Relaxed structures from a DFT study of HCl adsorbed on Ni-terminated δ-Ni2Si(100) (axes b < a < c) precovered with 5.7 Cl per nm²

They can include metastable forms and reference structures, such as a clean host or a free molecule. Learned potentials proposed many of the starting structures, and made any amorphous part.

A slab (Cl7HNi48Si24), relaxed in rev-vdW-DF2 with the first 32 atoms held:
80
Lattice="10.2355 0 0 -0.551 10.2207 0 0 0 22.5" pbc="T T F"
Ni 0.311 1.679 6
Ni 7.85 4.234 6
Ni 5.154 6.789 6
Ni 2.457 9.344 6
Ni 4.737 0.949 6.646
Ni 2.041 3.504 6.646
Ni 9.58 6.059 6.646
Ni 6.883 8.614 6.646
Si 9.008 0.055 6.872
Si 6.311 2.61 6.872
Si 3.615 5.165 6.872
Si 0.918 7.72 6.872
Si 2.542 1.332 7.232
Si -0.155 3.887 7.232
Si 7.384 6.443 7.232
Si 4.687 8.998 7.232
Ni 8.507 2.226 7.459
Ni 5.81 4.782 7.459
Ni 3.114 7.337 7.459
Ni 0.417 9.892 7.459
Ni 6.777 0.401 8.104
Ni 4.081 2.956 8.104
Ni 1.384 5.511 8.104
Ni 8.923 8.067 8.104
Ni 0.762 2.154 8.508
Ni 8.3 4.709 8.508
Ni 5.604 7.264 8.508
Ni 2.907 9.819 8.508
Ni 9.268 0.329 9.154
Ni 6.571 2.884 9.154
Ni 3.874 5.439 9.154
Ni 1.178 7.994 9.154
Si 4.989 1.214 9.293
Si 2.288 3.767 9.298
Si 9.827 6.323 9.303
Si 7.137 8.882 9.304
Si 8.75 2.481 9.775
Si 6.05 5.036 9.78
Si 3.371 7.604 9.765
Si 0.654 10.142 9.787
Ni 2.783 1.589 9.893
Ni 0.089 4.146 9.922
Ni 7.625 6.703 9.906
Ni 4.933 9.257 9.909
Ni 1.831 5.976 10.539
Ni 7.207 0.831 10.555
Ni 4.507 3.405 10.56
Ni 9.335 8.528 10.57
Ni 0.383 1.726 11.022
Ni 7.893 4.311 11.023
Ni 5.157 6.792 11.085
Ni 2.472 9.344 11.076
Ni 4.657 0.946 11.523
Ni 6.874 8.55 11.544
Ni 2.049 3.496 11.557
Ni 9.563 6.069 11.562
Si 6.273 2.533 11.918
Si 3.592 5.15 11.949
Si 0.903 7.69 11.931
Si 8.917 0.003 12.023
Ni 8.496 2.216 12.233
Si 4.691 9.007 12.225
Si 2.476 1.309 12.26
Si -0.099 3.951 12.29
Si 7.357 6.388 12.277
Ni 5.794 4.714 12.37
Ni 0.36 9.865 12.354
Ni 3.128 7.355 12.499
Ni 6.737 0.401 12.906
Ni 1.435 5.573 12.95
Ni 4.081 2.991 13.019
Ni 8.941 8.086 13.038
Cl 9.371 3.129 14.205
Cl 2.851 1.71 14.434
Cl 7.716 6.786 14.457
Cl -0.162 9.432 14.518
Cl 5.499 3.993 14.582
Cl 2.481 6.657 14.575
H 6.204 2.124 15.023
Cl 6.576 0.826 15.142

A slab (Cl7HNi48Si24), relaxed in rev-vdW-DF2 with the first 32 atoms held:
80
Lattice="10.2355 0 0 -0.551 10.2207 0 0 0 22.5" pbc="T T F"
Ni 0.311 1.679 6
Ni 7.85 4.234 6
Ni 5.154 6.789 6
Ni 2.457 9.344 6
Ni 4.737 0.949 6.646
Ni 2.041 3.504 6.646
Ni 9.58 6.059 6.646
Ni 6.883 8.614 6.646
Si 9.008 0.055 6.872
Si 6.311 2.61 6.872
Si 3.615 5.165 6.872
Si 0.918 7.72 6.872
Si 2.542 1.332 7.232
Si -0.155 3.887 7.232
Si 7.384 6.443 7.232
Si 4.687 8.998 7.232
Ni 8.507 2.226 7.459
Ni 5.81 4.782 7.459
Ni 3.114 7.337 7.459
Ni 0.417 9.892 7.459
Ni 6.777 0.401 8.104
Ni 4.081 2.956 8.104
Ni 1.384 5.511 8.104
Ni 8.923 8.067 8.104
Ni 0.762 2.154 8.508
Ni 8.3 4.709 8.508
Ni 5.604 7.264 8.508
Ni 2.907 9.819 8.508
Ni 9.268 0.329 9.154
Ni 6.571 2.884 9.154
Ni 3.874 5.439 9.154
Ni 1.178 7.994 9.154
Si 4.986 1.215 9.3
Si 2.295 3.765 9.292
Si 9.828 6.324 9.287
Si 7.132 8.876 9.288
Si 8.751 2.488 9.758
Si 6.053 5.03 9.78
Si 3.357 7.598 9.773
Si 0.656 10.151 9.773
Ni 2.788 1.59 9.906
Ni 0.097 4.152 9.905
Ni 7.629 6.695 9.894
Ni 4.921 9.246 9.901
Ni 7.152 0.818 10.519
Ni 4.533 3.395 10.574
Ni 1.823 5.984 10.578
Ni 9.349 8.526 10.56
Ni 0.396 1.722 11.065
Ni 7.883 4.316 11.069
Ni 5.157 6.795 11.064
Ni 2.451 9.354 11.075
Ni 4.679 0.932 11.542
Ni 2.042 3.508 11.534
Ni 9.589 6.059 11.53
Ni 6.877 8.535 11.52
Si 8.939 0.012 11.907
Si 3.585 5.143 11.93
Si 0.899 7.696 11.948
Si 6.268 2.523 12.026
Ni 8.492 2.209 12.125
Si 4.692 8.997 12.22
Si 2.499 1.301 12.266
Si -0.165 3.873 12.255
Si 7.364 6.385 12.252
Ni 5.778 4.731 12.384
Ni 0.355 9.865 12.389
Ni 3.118 7.338 12.475
Ni 6.798 0.376 12.884
Ni 4.091 2.974 13.031
Ni 1.423 5.545 13.034
Ni 8.958 8.06 13.01
Cl 2.863 1.677 14.444
Cl 0.162 4.202 14.43
Cl 7.749 6.766 14.426
Cl 5.301 4.219 14.536
Cl 2.571 6.824 14.578
Cl -0.349 9.505 14.599
H 8.03 10.158 14.998
Cl 7.271 0.293 15.116

A slab (Cl7HNi48Si24), relaxed in rev-vdW-DF2 with the first 32 atoms held:
80
Lattice="10.2355 0 0 -0.551 10.2207 0 0 0 22.5" pbc="T T F"
Ni 0.311 1.679 6
Ni 7.85 4.234 6
Ni 5.154 6.789 6
Ni 2.457 9.344 6
Ni 4.737 0.949 6.646
Ni 2.041 3.504 6.646
Ni 9.58 6.059 6.646
Ni 6.883 8.614 6.646
Si 9.008 0.055 6.872
Si 6.311 2.61 6.872
Si 3.615 5.165 6.872
Si 0.918 7.72 6.872
Si 2.542 1.332 7.232
Si -0.155 3.887 7.232
Si 7.384 6.443 7.232
Si 4.687 8.998 7.232
Ni 8.507 2.226 7.459
Ni 5.81 4.782 7.459
Ni 3.114 7.337 7.459
Ni 0.417 9.892 7.459
Ni 6.777 0.401 8.104
Ni 4.081 2.956 8.104
Ni 1.384 5.511 8.104
Ni 8.923 8.067 8.104
Ni 0.762 2.154 8.508
Ni 8.3 4.709 8.508
Ni 5.604 7.264 8.508
Ni 2.907 9.819 8.508
Ni 9.268 0.329 9.154
Ni 6.571 2.884 9.154
Ni 3.874 5.439 9.154
Ni 1.178 7.994 9.154
Si 4.987 1.209 9.292
Si 2.288 3.769 9.289
Si 9.828 6.322 9.291
Si 7.129 8.873 9.285
Si 8.744 2.493 9.779
Si 6.062 5.043 9.762
Si 3.36 7.588 9.781
Si 0.67 10.156 9.768
Ni 2.789 1.593 9.898
Ni 0.087 4.149 9.903
Ni 7.631 6.699 9.906
Ni 4.926 9.249 9.9
Ni 7.189 0.846 10.542
Ni 4.517 3.406 10.527
Ni 1.8 5.977 10.563
Ni 9.372 8.514 10.559
Ni 0.344 1.714 11.046
Ni 7.868 4.28 11.098
Ni 5.189 6.797 11.089
Ni 2.467 9.361 11.071
Ni 4.735 0.901 11.539
Ni 1.997 3.505 11.532
Ni 9.568 6.064 11.539
Ni 6.87 8.588 11.528
Si 8.991 0.02 11.803
Si 6.265 2.563 11.912
Si 3.574 5.112 11.91
Si 0.881 7.706 11.947
Si 2.546 1.339 12.215
Si 4.66 8.938 12.247
Ni 8.474 2.181 12.318
Si -0.201 3.872 12.258
Si 7.353 6.41 12.263
Ni 5.766 4.735 12.413
Ni 3.082 7.29 12.378
Ni 0.404 9.905 12.43
Ni 4.059 2.942 12.923
Ni 6.806 0.402 12.975
Ni 1.408 5.532 13.02
Ni 8.943 8.118 12.999
Cl 0.187 4.238 14.44
Cl 7.771 6.828 14.437
Cl 5.051 9.388 14.422
Cl 5.181 4.005 14.525
Cl 2.549 6.841 14.527
Cl -0.248 9.617 14.636
H 9.308 0.564 14.716
Cl 8.214 1.555 14.656

A slab (Cl7HNi48Si24), relaxed in rev-vdW-DF2 with the first 32 atoms held:
80
Lattice="10.2355 0 0 -0.551 10.2207 0 0 0 22.5" pbc="T T F"
Ni 0.311 1.679 6
Ni 7.85 4.234 6
Ni 5.154 6.789 6
Ni 2.457 9.344 6
Ni 4.737 0.949 6.646
Ni 2.041 3.504 6.646
Ni 9.58 6.059 6.646
Ni 6.883 8.614 6.646
Si 9.008 0.055 6.872
Si 6.311 2.61 6.872
Si 3.615 5.165 6.872
Si 0.918 7.72 6.872
Si 2.542 1.332 7.232
Si -0.155 3.887 7.232
Si 7.384 6.443 7.232
Si 4.687 8.998 7.232
Ni 8.507 2.226 7.459
Ni 5.81 4.782 7.459
Ni 3.114 7.337 7.459
Ni 0.417 9.892 7.459
Ni 6.777 0.401 8.104
Ni 4.081 2.956 8.104
Ni 1.384 5.511 8.104
Ni 8.923 8.067 8.104
Ni 0.762 2.154 8.508
Ni 8.3 4.709 8.508
Ni 5.604 7.264 8.508
Ni 2.907 9.819 8.508
Ni 9.268 0.329 9.154
Ni 6.571 2.884 9.154
Ni 3.874 5.439 9.154
Ni 1.178 7.994 9.154
Si 4.987 1.208 9.315
Si 2.295 3.768 9.304
Si 9.831 6.325 9.299
Si 7.126 8.877 9.305
Si 8.754 2.491 9.755
Si 6.047 5.024 9.78
Si 3.35 7.59 9.783
Si 0.651 10.143 9.775
Ni 2.788 1.586 9.9
Ni 0.096 4.153 9.913
Ni 7.625 6.696 9.89
Ni 4.911 9.237 9.944
Ni 7.157 0.825 10.515
Ni 4.522 3.398 10.581
Ni 1.811 5.976 10.563
Ni 9.355 8.514 10.57
Ni 5.21 6.805 11.027
Ni 2.459 9.402 11.044
Ni 0.395 1.706 11.062
Ni 7.866 4.315 11.068
Ni 2.048 3.463 11.539
Ni 9.547 6.064 11.535
Ni 4.695 0.935 11.571
Ni 6.877 8.551 11.551
Si 8.961 0.021 11.902
Si 6.277 2.547 12.022
Si 3.561 5.119 11.975
Si 0.88 7.67 12.012
Ni 8.505 2.222 12.128
Si -0.174 3.864 12.249
Si 2.519 1.281 12.278
Si 7.346 6.402 12.265
Ni 3.098 7.311 12.268
Si 4.739 9.044 12.335
Ni 5.769 4.743 12.387
Ni 0.369 9.857 12.393
Ni 6.855 0.433 12.878
Ni 1.378 5.497 12.917
Ni 8.958 8.07 13.032
Ni 4.106 2.97 13.05
Cl 3.946 8.168 14.237
Cl 7.741 6.775 14.441
Cl 2.885 1.662 14.459
Cl 0.268 4.313 14.451
Cl 5.221 4.315 14.547
Cl -0.338 9.52 14.611
H 8.03 10.193 15.018
Cl 7.276 0.337 15.118

A slab (Cl7HNi48Si24), relaxed in rev-vdW-DF2 with the first 32 atoms held:
80
Lattice="10.2355 0 0 -0.551 10.2207 0 0 0 22.5" pbc="T T F"
Ni 0.311 1.679 6
Ni 7.85 4.234 6
Ni 5.154 6.789 6
Ni 2.457 9.344 6
Ni 4.737 0.949 6.646
Ni 2.041 3.504 6.646
Ni 9.58 6.059 6.646
Ni 6.883 8.614 6.646
Si 9.008 0.055 6.872
Si 6.311 2.61 6.872
Si 3.615 5.165 6.872
Si 0.918 7.72 6.872
Si 2.542 1.332 7.232
Si -0.155 3.887 7.232
Si 7.384 6.443 7.232
Si 4.687 8.998 7.232
Ni 8.507 2.226 7.459
Ni 5.81 4.782 7.459
Ni 3.114 7.337 7.459
Ni 0.417 9.892 7.459
Ni 6.777 0.401 8.104
Ni 4.081 2.956 8.104
Ni 1.384 5.511 8.104
Ni 8.923 8.067 8.104
Ni 0.762 2.154 8.508
Ni 8.3 4.709 8.508
Ni 5.604 7.264 8.508
Ni 2.907 9.819 8.508
Ni 9.268 0.329 9.154
Ni 6.571 2.884 9.154
Ni 3.874 5.439 9.154
Ni 1.178 7.994 9.154
Si 4.987 1.205 9.281
Si 2.286 3.77 9.283
Si 9.828 6.326 9.299
Si 7.135 8.874 9.3
Si 8.75 2.479 9.78
Si 6.053 5.041 9.768
Si 3.355 7.589 9.776
Si 0.656 10.147 9.767
Ni 2.78 1.587 9.891
Ni 0.091 4.144 9.896
Ni 7.625 6.697 9.915
Ni 4.927 9.249 9.894
Ni 4.488 3.409 10.547
Ni 9.319 8.501 10.527
Ni 7.239 0.811 10.56
Ni 1.799 5.989 10.575
Ni 0.335 1.755 11.083
Ni 7.883 4.278 11.064
Ni 5.175 6.805 11.083
Ni 2.524 9.361 11.073
Ni 4.718 0.933 11.52
Ni 2.039 3.501 11.526
Ni 9.579 6.02 11.534
Ni 6.838 8.606 11.541
Si 6.282 2.574 11.784
Si 3.584 5.132 11.912
Si 0.863 7.68 12.022
Si 8.414 10.218 12.045
Si 2.517 1.311 12.234
Si 4.648 8.969 12.249
Ni 0.394 9.87 12.161
Ni 8.46 2.201 12.347
Si -0.172 3.855 12.256
Si 7.341 6.401 12.252
Ni 5.781 4.729 12.377
Ni 3.082 7.301 12.407
Ni 8.925 8.065 12.88
Ni 6.765 0.448 12.999
Ni 4.101 2.959 12.994
Ni 1.42 5.525 13.032
Cl 2.856 1.681 14.42
Cl 0.182 4.236 14.438
Cl 7.844 6.913 14.448
Cl 5.051 9.381 14.429
Cl 5.479 4.114 14.625
Cl 2.687 6.698 14.555
Cl 7.774 1.96 14.661
H 6.675 3.018 14.711

A slab (Cl6Ni48Si24), relaxed in rev-vdW-DF2 with the first 32 atoms held:
78
Lattice="10.2355 0 0 -0.551 10.2207 0 0 0 22.5" pbc="T T F"
Ni 0.311 1.679 6
Ni 7.85 4.234 6
Ni 5.154 6.789 6
Ni 2.457 9.344 6
Ni 4.737 0.949 6.646
Ni 2.041 3.504 6.646
Ni 9.58 6.059 6.646
Ni 6.883 8.614 6.646
Si 9.008 0.055 6.872
Si 6.311 2.61 6.872
Si 3.615 5.165 6.872
Si 0.918 7.72 6.872
Si 2.542 1.332 7.232
Si -0.155 3.887 7.232
Si 7.384 6.443 7.232
Si 4.687 8.998 7.232
Ni 8.507 2.226 7.459
Ni 5.81 4.782 7.459
Ni 3.114 7.337 7.459
Ni 0.417 9.892 7.459
Ni 6.777 0.401 8.104
Ni 4.081 2.956 8.104
Ni 1.384 5.511 8.104
Ni 8.923 8.067 8.104
Ni 0.762 2.154 8.508
Ni 8.3 4.709 8.508
Ni 5.604 7.264 8.508
Ni 2.907 9.819 8.508
Ni 9.268 0.329 9.154
Ni 6.571 2.884 9.154
Ni 3.874 5.439 9.154
Ni 1.178 7.994 9.154
Si 4.99 1.214 9.308
Si 2.295 3.764 9.286
Si 9.825 6.327 9.285
Si 7.134 8.88 9.309
Si 8.752 2.485 9.764
Si 6.055 5.029 9.782
Si 3.361 7.597 9.766
Si 0.651 10.15 9.783
Ni 2.784 1.589 9.905
Ni 0.094 4.151 9.9
Ni 7.627 6.697 9.905
Ni 4.925 9.249 9.909
Ni 7.181 0.827 10.496
Ni 4.538 3.391 10.573
Ni 1.822 5.973 10.566
Ni 9.331 8.546 10.572
Ni 0.38 1.715 11.075
Ni 7.881 4.302 11.076
Ni 5.154 6.797 11.058
Ni 2.466 9.345 11.057
Ni 4.659 0.937 11.546
Ni 2.032 3.505 11.526
Ni 9.582 6.051 11.524
Ni 6.874 8.533 11.548
Si 3.58 5.138 11.917
Si 0.895 7.684 11.915
Si 6.259 2.524 12.047
Si 8.373 10.214 12.051
Ni 8.475 2.189 12.154
Si -0.179 3.862 12.248
Si 4.671 8.982 12.228
Si 2.487 1.312 12.271
Si 7.369 6.385 12.272
Ni 5.775 4.741 12.378
Ni 0.377 9.854 12.374
Ni 3.104 7.326 12.464
Ni 6.743 0.365 12.812
Ni 4.08 2.993 13.028
Ni 1.412 5.541 13.021
Ni 8.964 8.062 13.028
Cl 2.834 1.718 14.439
Cl 0.15 4.207 14.415
Cl 7.76 6.751 14.44
Cl 5.302 4.229 14.529
Cl -0.107 9.358 14.527
Cl 2.592 6.787 14.558
